formula; method; remark; nearest surface Si distance from adsorbate Ti [angstrom]; shortest Ti-Ti bond length at the adsorbate/surface interface [angstrom]
Ti(CH2)(CH3)Cp2 adsorbed on Si/Ti-terminated C54-TiSi2(131) (axes a < b < c); rev-vdW-DF2; an adsorbate's ring lies on the surface, and has nearly left its metal; 2.50; 2.87